{"formula": "tetragonal (P42/nmc) Hf0.5Zr0.5O2 with Y on 12.5% of the cation sites and Mo on 6.25% of the cation sites", "case": "stress-free, one quasi-random Hf13Zr13Y4Mo2O64 cell", "xc": "HSE06", "remark": "not checked against measurements; the tetragonal cell is distorted, and is tetragonal only on average", "pseudocubic lattice parameter, shortest axis [angstrom]": 5.099, "median of the three pseudocubic lattice parameters [angstrom]": 5.119, "longest edge of the pseudocubic cell [angstrom]": 5.218}
{"formula": "β-Si3N4(0001) with 6.0 NH2 and 6.0 NH per nm²", "case": "band of the antisymmetric N-H stretch of hydrogen-bonded NH2 bonded to Hf and Si (one mode per cell) at the reacting site before the step N-H* + N-HfCl3* → (N)2HfCl2* + HCl (earlier: HfCl4 binds at N-H and loses Cl as HCl), 1.5 nm² cell", "xc": "r2SCAN+rVV10", "remark": "such values missed their lab check in r2SCAN+rVV10", "ω_harm [1/cm]": 3467, "harmonic frequency ω of the deuterated analog (D for H) [1/cm]": 2549}
{"formula": "a free-standing (001) film of 6 cation layers cut from monoclinic (P21/c) Hf0.5Zr0.5O2", "case": "Hf and Zr in alternate planes, 2×1 cell, bare, doped with 2 La for Hf and 1 O vacancy per 53 Å² cell, dopants in the second cation layer at the face with the lower vacuum level before doping", "xc": "r2SCAN+rVV10", "remark": "not checked against measurements; the doped film is only metastable", "La dopant formation energy with hexagonal La2O3 as source and monoclinic HfO2 as sink [eV per La]": 0.457, "doping-induced shift in the vacuum-level offset (high-E_vac side minus low-E_vac side, as assigned before doping) [eV]": 0.82}
{"formula": "hydroxylated (-111) surface of monoclinic HfO2, bearing 2.3 terminal and 2.3 bridging OH groups per square nanometre", "case": "reaction O-H* + Cu(dmap)2 → O-Cu(dmap)* + Hdmap (first ligand exchange; dmap = 1-dimethylamino-2-propoxo), lateral cell area of 1.31 nm²", "xc": "transition-state theory on r2SCAN+rVV10", "remark": "this method missed its lab check on barriers; the products lie above the transition state", "log₁₀ of the first-order rate constant for reaction from the adsorbed state, in s⁻¹, at 100 °C": 11.0, "log₁₀ of the first-order rate constant for reaction from the adsorbed state, in s⁻¹, at 200 °C": 11.4, "log₁₀ of the first-order rate constant for reaction from the adsorbed state, in s⁻¹, at 300 °C": 11.6, "log₁₀ of the first-order rate constant for reaction from the adsorbed state, in s⁻¹, at 400 °C": 11.8}
{"formula": "the aqueous oxidation of the Si-Si bond of SiF3-SiH2OH (a cluster model of silicon) by H2O2", "case": "3 further explicit waters, etchant at 1 mol/L, multistep oxidation", "xc": "ωB97M-V/SMD//B3LYP-D4", "remark": "this method missed its lab check; the change with temperature is unreliable", "Gibbs free energy of activation ΔG‡ at 80 °C for the greatest climb from the reactants or any previously reached minimum [kJ mol⁻¹]": 62.3, "log10 of the per-bond transition state theory rate in s⁻¹ at 80 °C in 1 M etchant": 3.7}
{"formula": "one additional F atom incorporated in an amorphous Cu50Ta50 matrix", "case": "average over simulation cells, zero-point energy not included", "xc": "r²SCAN", "remark": "not checked against measurements; a learned potential made the glass", "solution energy per atom at the most stable site relative to F2 gas [eV]": -2.58}
{"formula": "Sn segregant at the coincidence interface between Ir(111) and β-Si3N4(0001)", "case": "areal solute density 1/1.60 nm⁻², commensurate 25:3 surface cells, θ = 30°, ε(Si3N4) = 3.2%, 3.2%", "xc": "r²SCAN", "remark": "this method missed its lab check; an idealized interface, with no sites tried inside the Si3N4; the fracture surfaces are metastable; includes a transfer of charge that parted faces wouldn't have", "Rice-Wang strengthening energy per solute atom (positive = strengthening, negative = embrittling), solute remaining on the Si3N4 surface [eV]": 0.65, "ΔW_sep (solute on the Si3N4 fracture surface) [J/m²]": 0.07}
{"formula": "second transition state in the aqueous cleavage of the Si-C bond of Si(OH)3-CH3 (a cluster model of a low-k organosilicate) by F⁻", "case": "2 further explicit waters, etchant at 1 mol/L, associative path; at this point: Si-C breaks and H transfer", "xc": "B3LYP-D4/C-PCM", "interatomic distance r(Si-C) for the bond to the departing group [angstrom]": 2.523, "imaginary frequency magnitude [1/cm]": 1215}
{"formula": "cubic ordered In0.25Al0.75As", "sg": "#215", "case": "N in an interstitial position, ordered phase of the alloy", "xc": "HSE06", "remark": "a lower state may be missing; this method missed its lab check", "donor level (1+/0) above Ev [eV]": 0.29, "donor level (1+/0) below Ec [eV]": 1.86, "acceptor level (0/1-) above Ev [eV]": 0.99, "acceptor level (0/1-) below Ec [eV]": 1.16, "transition level (1-/3-) above Ev [eV]": 1.78, "transition level (1-/3-) below Ec [eV]": 0.37}
{"formula": "wurtzite AlN", "sg": "P63mc", "case": "Ca on Al's site next to Zr on Al's site, charge -1, spin 1/2, about Cs symmetry, nucleus: Al with 4 N at 1.84 to 1.90 Å, 3.21 Å from the atom with the most spin, mean of 2 alike", "xc": "HSE06", "remark": "the isotropic part lacks core polarization", "²⁷Al isotropic hyperfine coupling constant [MHz]": 35.5, "²⁷Al dipolar hyperfine coupling b (A∥ = a_iso + 2b) [MHz]": 1.96}
{"formula": "cubic Y2O3", "sg": "Ia-3", "case": "Al on Y's site next to Zr on Y's site, charge 0, spin 1/2, on the Y site with 6 O at a mean 2.28 Å and the Y site with 6 O at a mean 2.28 Å, about C1 symmetry, nucleus: Al with 4 O at 1.82 to 1.86 Å, part of the defect, 3.26 Å from the atom with the most spin", "xc": "HSE06", "remark": "the isotropic part lacks core polarization", "²⁷Al isotropic hyperfine coupling constant [MHz]": 35.5, "²⁷Al dipolar hyperfine coupling b (A∥ = a_iso + 2b) [MHz]": 0.51}
{"formula": "Co(CH2CHCH2)(CO)3 adsorbed on Si-terminated CoSi2(111) precovered with 8.1 Cl per nm²", "case": "1.49 nm² cell", "xc": "rev-vdW-DF2", "remark": "the surface itself rearranges", "total net Bader charge summed over the adsorbate atoms [e]": 0.14, "Δφ on adsorption [eV]": -0.30, "highest harmonic wavenumber of the adsorbate [1/cm]": 3133}
{"formula": "corundum (aluminium oxide)", "case": "pair made of a Zr-for-Al substitution and a Hf-for-Al substitution, charge -1, spin 1/2, about C1 symmetry, nucleus: O with 2 Al at 1.74 to 1.84 Å, 1 Hf at 2.07 Å and 1 Zr at 2.14 Å, 2.14 Å from the atom with the most spin", "xc": "DD-PBE0 on HSE06 geometries", "¹⁷O isotropic hyperfine coupling constant [MHz]": 0.90, "¹⁷O dipolar hyperfine coupling T (A∥ = a_iso + 2T) [MHz]": -3.72, "¹⁷O nuclear quadrupole coupling e²Qq/h [MHz]": -2.12, "site spin magnetisation (Voronoi-cell integration) [electrons]": 0.050}
{"formula": "product complex of the gas-phase protolysis TaCp(CO)4 + HCl → TaCl(CO)4 + CpH", "case": "2S+1 = 1", "xc": "ωB97X-D3(BJ)", "r(Ta–C) of the scissile bond [angstrom]": 2.29, "Ta-C MBO (bond broken on reaction)": 2.23, "r(H–Cl) of the scissile bond [angstrom]": 4.65, "H-Cl MBO (bond broken on reaction)": 0.00, "Ta-Cl internuclear distance for the bond formed in going from reactants to products [angstrom]": 2.47, "Mayer bond order of the new Ta–Cl bond made by the reaction": 0.88}
{"formula": "vacancy on an O site near the interface of SiO2 with polar-face 4H-SiC (structure model 3)", "case": "3.8 Å into the amorphous SiO2 from interface 1, the Si face, (0001), of 4H-SiC against SiO2, at a site bonded to 2 Si, Fermi level at the VBM of 4H-SiC, against O2 molecules", "xc": "HISS", "remark": "one site in one model; not checked against measurements", "formation energy of the defect with charge q = 0 [eV]": 6.08}
{"formula": "diamond cubic Si", "sg": "Fd-3m", "case": "Bi on Si's site next to Sb on Si's site, net spin 1 μB at charge +1 and 0 μB at charge 0", "xc": "DD-r2SCAN + one-dimensional multiphonon theory with HSE06 coupling", "remark": "it has rearranged away from the named sites; the pair isn't bound at some charges; one vibration describes it poorly; from an extrapolated curve; near or past the s-wave limit, so it only shows fast capture; such values missed their lab check badly, and real capture can be far faster", "σn (direct multiphonon, 300 K, q = +1) [cm²]": 1.9e-12}
{"formula": "alpha-quartz silicon(IV) oxide", "sg": "#154", "case": "pair made of Cu in an interstitial position and a Mg-for-Si substitution, charge +2, spin 3/2, about C1 symmetry, nucleus: Si with 4 O at 1.59 to 1.68 Å, 1.68 Å from the atom with the most spin", "xc": "PBEsol on HSE06 geometries", "site spin magnetisation (Voronoi-cell integration) [electrons]": -0.012}
{"formula": "a-Si2N2O with 1.7 NH2/nm², 3.4 OH/nm² and 3.4 NH/nm²", "case": "surface O atom (bonded to H and Si, and to Al of the adsorbate; donating an H bond to O; 1.3 Å below the adsorbate-free surface's top heavy atom) beside intact adsorbed AlMe2Cl, surface coverage 0.85 nm⁻²", "xc": "r2SCAN+rVV10", "remark": "one small patch, and a learned potential made the glass; the surface is metastable, as it has a lower form", "O-H bond distance [angstrom]": 1.01, "O-Si bond distance [angstrom]": 1.69, "interatomic distance of the O-Al bond (substrate to adsorbate) [angstrom]": 1.91, "H···O distance as donor D in D–H···O [angstrom]": 1.53}
{"formula": "H/Ge(110) surface, H-covered everywhere but the reaction site", "case": "reaction AlCl3(g) → AlCl2* + Cl* (dissociative adsorption) at two bonded surface atoms (bare Ge and bare Ge), lateral cell area of 1.36 nm²", "xc": "transition-state theory on rev-vdW-DF2//r2SCAN+rVV10", "remark": "r2SCAN+rVV10 missed its lab check on barriers", "log₁₀ of the first-order rate constant for reaction from the adsorbed state, in s⁻¹, at 300 °C": 10.7, "log₁₀ of the first-order rate constant for reaction from the adsorbed state, in s⁻¹, at 400 °C": 11.0, "log₁₀ of the first-order rate constant for reaction from the adsorbed state, in s⁻¹, at 500 °C": 11.2}
{"formula": "reaction Rh(acac)(CO)2* → Rh(CO)2* + acac* on Rh(211) precovered with 1.7 acac per nm²", "case": "1.78 nm² cell, acac: acetylacetonate", "xc": "RPBE//rev-vdW-DF2", "barrier height from the adsorbed reactant to the transition state [eV]": 1.87}
{"formula": "hexagonal Al3Ir", "sg": "#194", "case": "freestanding (10-10) thin film (t = 0.46 nm), 4 atomic planes, top and bottom surfaces terminated by aluminum", "xc": "r²SCAN", "remark": "partly reconstructed from the ideal cut", "g(EF), electronic density of states per atom at the Fermi level [states/(eV atom)]": 0.412}
{"formula": "ordered Hf0.5Zr0.5O2", "sg": "#7", "case": "Zn-for-Hf substitution, spin state with total moment 0 μB for defect charge 0 and 1 μB for defect charge -1", "xc": "HISS", "remark": "a lower electronic state was found; one charge is never the lowest (negative U); one vibration describes it poorly; from an extrapolated curve; such values missed their lab check", "Huang-Rhys parameter for charge state -1, from the relaxed geometry of charge state 0": 130}
{"formula": "CH2C(O)CHCHCHC(ads) → CH2C(O)CCHCHC(ads) + H(ads) on the Pt(111) surface", "xc": "harmonic transition-state theory on r2SCAN+rVV10//rev-vdW-DF2", "remark": "the same calculation in rev-vdW-DF2 missed its lab check on barriers", "log₁₀ of the forward rate constant kf (s⁻¹) at 200 °C": 4.6, "log₁₀ of the forward rate constant kf (s⁻¹) at 300 °C": 6.3, "log₁₀ of the forward rate constant kf (s⁻¹) at 400 °C": 7.5, "log10 of the reverse rate coefficient in s⁻¹ per surface site at 300 °C, for unit coverages of the reacting species": 5.3}
{"formula": "ZnTe (space group F-43m) doped with 5.6×10²⁰ cm⁻³ Sb occupying 3.12% of the Te sublattice", "case": "neutral dopant repeated periodically, cell clamped at the dopant-free r2SCAN+rVV10 lattice, SO coupling ignored", "xc": "TASK on r2SCAN geometries", "remark": "not checked against measurements", "EV(doped) − EV(undoped) with the host cores aligned [eV]": 0.160, "unfolded spectral weight of the valence band maximum [%]": 86, "antimony character of the valence band edge [%]": 12, "conduction-band shift ΔEc relative to the undoped crystal, aligned at the host cores [eV]": 0.047, "band-unfolding weight of the CBM state [%]": 96, "Sb character at the bottom of the conduction band [%]": 0.8}
{"formula": "hexagonal gallium mononitride", "case": "pair made of F in an interstitial position and a Sn-for-Ga substitution, charge +1, spin 1/2, about C1 symmetry, nucleus: N with 3 Ga at 1.89 to 1.95 Å and 1 F at 2.16 Å, with the most spin", "xc": "DD-PBE0 on HSE06 geometries", "isotropic part of the nitrogen-14 hyperfine tensor [MHz]": 29.5, "¹⁴N anisotropic hyperfine constant b (A∥ = a + 2b) [MHz]": 38.5, "¹⁴N NQCC [MHz]": 3.98, "site spin magnetisation (Voronoi-cell integration) [electrons]": 0.793}
{"formula": "MoI4* → MoI3* + I* on Mo-precovered, Si-terminated tetragonal MoSi2(112) (19.4 Mo/nm²)", "case": "lateral cell area: 1.24 nm²", "xc": "r2SCAN+rVV10//rev-vdW-DF2", "remark": "the same calculation in rev-vdW-DF2 missed its lab check on clean surfaces' barriers; the barrier may be too high, as the path starts above the reactants' lowest state; the surface itself rearranges; the layer rearranges into a lower form than its reference; only an estimate, as no saddle converged; further bonds break past the saddle", "saddle-point energy with respect to the gaseous reactant [eV]": -8.56}
{"formula": "H/Si0.5Ge0.5(100)-(2×1) at a coverage of one H on each dimer atom", "case": "etch step F2(g) → F (on a further Si) + F (on the site's own Ge), with the surface's Si-Ge and Ge-Si parted, and Si-Ge formed (the first reaction of F2 near the Ge-Ge back bond of (*Ge)(*Si)(*SiH)GeH), at a site with one Ge that starts bonded to H at 1.54, Si at 2.40, Si at 2.46 and Ge at 2.44 Å, 1.22 nm² cell", "xc": "rev-vdW-DF2//r2SCAN+rVV10", "remark": "not checked against measurements; one random arrangement of the alloy", "reaction energy ΔEr (product relative to isolated reactants) [eV]": -5.73}
{"formula": "H2(ads) on O-precovered Ir(211) with an O areal density of 9.1 × 10^14 cm⁻²", "case": "lateral cell area: 1.09 nm²", "xc": "r2SCAN+rVV10//rev-vdW-DF2", "remark": "the same calculation in rev-vdW-DF2 missed its lab check on clean surfaces; a pose with a barely broken bond is lower; an adsorbed state may be short-lived; the layer has a lower arrangement that the search missed; the search may have missed a lower arrangement of the layer", "adsorption energy E_ads (negative = bound) [eV]": -0.09}
{"formula": "gas-phase dissociation Pt(MeCp)Me → Pt(MeCp) + CH3", "xc": "CCSD(T)//ωB97X-D3(BJ)", "remark": "not checked against measurements; a ground state's spin is unsure", "dissociation energy at 0 K [eV]": 2.93}
{"formula": "TiN(111) with a complete NH monolayer at the would-be N positions", "case": "Si atom (in C4H12NSi; bonded to 2 H and N, and to N of the surface) of the adsorbed product of the step N-H* + SiH2(NEt2)2 → N-SiH2(NEt2)* + HNEt2, surface coverage 1.08 nm⁻²", "xc": "PBEsol ΔSCF on r2SCAN+rVV10 geometries", "remark": "not checked against measurements; an idealized termination; the product may have lower forms; the hole is probably overscreened in this small cell", "core-level Si 2p3/2 binding-energy shift (relative to Si bonded to 2 H and 2 N in gaseous SiH2(NEt2)2, after adding the adsorbate-free surface's work function) [eV]": -2.43}
{"formula": "perovskite modification of KNbO3", "case": "(110) thin film, 0% in-plane biaxial strain, R3m, pseudocubic setting with a ≤ b, single domain, clamped cell, 0 K", "xc": "PBEsol", "remark": "the same calculation in r2SCAN+rVV10 missed its lab check; the cell is polar, so this may be a frozen ferroelectric's response; one mode may be slightly unstable", "⟨εs⟩": 44.6, "through-thickness static relative permittivity": 37.1, "εs along a": 44.3, "static dielectric constant along b": 44.3, "static dielectric tensor component εcc": 45.1}
{"formula": "amorphous InGaZnO_x (In/Ga/Zn molar ratio 2/1/1)", "case": "O vacancy (charge +1)", "xc": "HSE06 on r2SCAN geometries", "remark": "not checked against measurements; a learned potential made the glass; such forms are almost never the stable ones; some sites may ionize in a larger cell", "rms width of the whole ESR spectrum from In, Ga and H hyperfine splittings (mean of 25 sites) [mT]": 231.7, "square root of the second central moment of the full In, Ga and H EPR hyperfine pattern, minimum over 25 sites [mT]": 61.9, "standard deviation σ of the entire electron paramagnetic resonance spectrum due to indium, gallium and hydrogen hyperfine splittings, largest of 25 sites [mT]": 443.8, "1σ spread of ΔB_rms for the full ESR pattern from In, Ga and H hyperfine splittings (25 sites) [mT]": 125.8}